According to LDA, a CuInP2S6-type monolayer of CuBiP2S6 at the transition state of uniform reversal with its dipole like the polar form's (the polar form is taken with its dipole pointing up, in an applied vertical field D/ε0, positive upward, atoms held fixed) (remark: not checked against measurements) has an energy relative to its polar form at 2 V/nm of 170.29 meV per 10-atom cell.